Computed values

* reaction tmeda* → CH3N(CH2)CH2CH2N(CH3)CH3* + H* on Al/Co-terminated CoAl(110), tmeda: tetramethylethylenediamine: harmonic transition-state theory on RPBE//rev-vdW-DF2 (remark: the reactant is unbound in this method, so this means little) log₁₀ of the forward rate constant kf (s⁻¹) at 200 °C 5.7, log₁₀ of the forward rate constant kf (s⁻¹) at 300 °C 6.9, log₁₀ of the forward rate constant kf (s⁻¹) at 400 °C 7.8